gas-phase abstraction by atomic F from Ni(tmeda)Cl₂, giving Ni(CH₃N(CH₃)CH₂CHN(CH₃)CH₃)Cl₂ and HF, tmeda: tetramethylethylenediamine | ωB97X-D3(BJ) (remark: spin-contaminated) | Hirshfeld charge on the Ni in the first product 0.19 e